Simulation summary

Crystal, Space group, Theory, Result
Hf2PdZn6, "P-3m1, trigonal", DFT (r2SCAN), "optical dielectric constant (real part, 633 nm) -6.7; ε_2 at 633 nm 17"
YNi2Ge, "R-3m, rhombohedral", DFT (r2SCAN), E_form -0.6 eV atom⁻¹
Fr2MnCl6, Fm-3m, r²SCAN+U+rVV10, V_zz(Fr) 0.015 ×10²¹ V/m²; EFG asymmetry (Fr) 0.00; V_zz(Mn) 0.00 ×10²¹ V/m²; V_zz(Cl) 20.0 ×10²¹ V/m²; EFG asymmetry (Cl) 0.00; magnitude of C_Q(Cl) 39.5 MHz
RhNb3S6, "P-1, triclinic", DFT (r2SCAN), worst-axis ρ_0λ 95.0 ×10⁻¹⁶ Ω m²
YMgCo, "C2/m, monoclinic", DFT (r2SCAN), worst-axis ρ_0λ 45.8 ×10⁻¹⁶ Ω m²
MgHf4Ru5, "P4/mmm, tetragonal", DFT (r2SCAN), electronic DOS at the Fermi energy 0.36 per eV per atom
C6H9O9P3, "P-1, triclinic", r²SCAN with spin–orbit coupling, spin splitting of the valence band 0.00 meV; valence-band spin-splitting coefficient α 0.00 eV Å; magnitude of the conduction-band spin splitting 0.00 meV; conduction-band spin-splitting constant α 0.00 eV Å
LiCuHfSeS2, Cmcm, r²SCAN with spin–orbit coupling, r2SCAN band gap with spin-orbit coupling 0.57 eV